DFT results

Calculations on Cs<sub>2</sub>Au intermetallic (space group No. 63) with r2SCAN meta-GGA yield a smallest unscreened plasma frequency for any polarisation direction of 1.46 eV, a ħω_p (largest principal component) of 2.29 eV, a root-mean-square Fermi speed ⟨v_F²⟩^(1/2) of 3.82 10⁵ m/s, a resistivity scaling figure of merit ρ<sub>0</sub> × λ of 50.6 10⁻¹⁶ Ω m², a ρλ figure of merit along the optimum axis of 39.8 10⁻¹⁶ Ω m² and a highest ρλ among the transport axes of 84.0 10⁻¹⁶ Ω m².
With r2SCAN meta-GGA, we obtain for the potassium lithium copper sulfide K<sub>2</sub>LiCu<sub>2</sub>S<sub>3</sub> (space group No. 38) a magnetic moment per atom of 0.00 μB/atom.
With r2SCAN meta-GGA, we obtain for anhydrite-type sodium perchlorate a high-frequency dielectric constant ε<sub>∞</sub> of 2.17, a lowest optical phonon frequency of 35 cm^-1, a highest Γ-point phonon frequency including LO–TO splitting of 1207 cm^-1 and a Pekar factor 1/ε<sub>∞</sub> − 1/ε_0 of 0.255.
Calculations on SrCa3Pd (space group Pm-3m) with GGA-PBEsol yield a ρ<sub>calc</sub> of 2.86 g/cm^3 and a total density of states (TDOS) at E<sub>F</sub> of 0.68 per eV per atom.
With r2SCAN, from the optical spectrum, we obtain for SrCu2Si (space group P63/mmc) a ħω_p (Drude) of 5.06 eV.
Calculations on pyrochlore calcium pyroniobate with HSE06 hybrid DFT yield a calculated band-gap energy of 2.93 eV. As measured, Ca2Nb2O7 (phase not stated) has a band gap of 4.3 eV (powder).
Calculations on Gd<sub>2</sub>SnO<sub>2</sub>I<sub>4</sub> (space group No. 139) with r2SCAN+rVV10 yield a maximum on-site magnetic moment of 6.85 μB, a net magnetization of 0.00 T and a magnetic energy difference ΔE = E<sub>other</sub> − E<sub>FM</sub> (lowest-energy other order) of -5 meV per magnetic atom.
Calculations on CoSCl (space group Pmmn) with r2SCAN+rVV10 yield a m<sub>h</sub>* along the heaviest direction of 17.59 m₀, a vertical energy spacing from the valence band edge to the next band below of 0.31 eV, a minimum interband spacing to the next-higher band over near-edge electron states of 0.05 eV, a minimum splitting between the top two valence bands near the VBM of 0.17 eV, a conduction-band effective mass in the lightest intralayer direction of 0.20 m₀ and a conduction-band effective mass ratio in the layer plane (heaviest to lightest direction) of 19.9.